Crystal & Space group & Theory & Result \\
\hline
Ca$_2$PtSn$_3$ & Cm & r2SCAN & elastic constant C$_{46}$ -3.5 GPa \\
Ti3VGe2C2 & P3m1 & r2SCAN & elastic constant C$_{11}$ 301 GPa; elastic constant C$_{12}$ 90.0 GPa; elastic constant C$_{13}$ 112 GPa; elastic constant C$_{33}$ 320 GPa; elastic constant C$_{44}$ 139 GPa; elastic constant C$_{14}$ 1.5 GPa \\
Hf$_6$CoGe$_2$ & P$\bar{6}$2m & r2SCAN & elastic constant C$_{11}$ 227 GPa; elastic constant C$_{12}$ 84.5 GPa; elastic constant C$_{13}$ 113 GPa; elastic constant C$_{33}$ 177 GPa; elastic constant C$_{44}$ 96.4 GPa \\
Rh2Cu2Zn3 & R-3m & r2SCAN & elastic constant C$_{11}$ 279 GPa; elastic constant C$_{12}$ 126 GPa; elastic constant C$_{13}$ 105 GPa; elastic constant C$_{33}$ 269 GPa; elastic constant C$_{44}$ 36.6 GPa; elastic constant C$_{14}$ 36.2 GPa \\
LaMn2P2 & I4/mmm & r2SCAN & elastic constant C$_{11}$ 155 GPa; elastic constant C$_{12}$ 51.9 GPa; elastic constant C$_{13}$ 48.0 GPa; elastic constant C$_{33}$ 112 GPa; elastic constant C$_{44}$ 30.5 GPa; elastic constant C$_{66}$ 53.7 GPa \\
TiTe (titanium(II) telluride) & Pnma & r2SCAN & elastic constant C$_{44}$ 37.7 GPa; elastic constant C$_{55}$ 66.9 GPa; elastic constant C$_{66}$ 73.1 GPa \\
VGaAsO & P4/nmm & r2SCAN & elastic constant C$_{11}$ 171 GPa; elastic constant C$_{12}$ 104 GPa; elastic constant C$_{13}$ 31.9 GPa; elastic constant C$_{33}$ 79.3 GPa; elastic constant C$_{44}$ 12.2 GPa; elastic constant C$_{66}$ 50.1 GPa \\
KTiS2 & R3m & r2SCAN & elastic constant C$_{11}$ 107 GPa; elastic constant C$_{12}$ 33.6 GPa; elastic constant C$_{13}$ 30.1 GPa; elastic constant C$_{33}$ 125 GPa; elastic constant C$_{44}$ 33.6 GPa; elastic constant C$_{14}$ -1.7 GPa \\
La$_6$Cu$_6$O$_{17}$ & P312 & r2SCAN & elastic constant C$_{11}$ 195 GPa; elastic constant C$_{12}$ 105 GPa; elastic constant C$_{13}$ 92.3 GPa; elastic constant C$_{33}$ 195 GPa; elastic constant C$_{44}$ 58.2 GPa; elastic constant C$_{15}$ -9.7 GPa \\
VO(S$_2$O$_7$)(SO$_4$) & P$\bar{1}$ & r2SCAN+rVV10 & elastic constant C$_{45}$ -4.2 GPa; elastic constant C$_{46}$ -2.3 GPa; elastic constant C$_{56}$ -0.2 GPa \\
CaMn$_2$O$_2$(PO$_4$)$_2$ & Fddd & r2SCAN+U & elastic constant C$_{44}$ 84.5 GPa; elastic constant C$_{55}$ 78.5 GPa; elastic constant C$_{66}$ 127 GPa \\
YNiPd & Imma & r2SCAN & elastic constant C$_{44}$ 49.5 GPa; elastic constant C$_{55}$ 60.8 GPa; elastic constant C$_{66}$ 36.0 GPa \\